First-principles data

symmetric Σ17 (530)[001] tilt boundary in bcc Mo with Mn atoms at the interface, on Mo sites, solute coverage 3.46 atoms/nm² by DFT-PBEsol (remark: the functionals differ on the solute's moment) => magnetic moment of the Mn solute 0.00 μB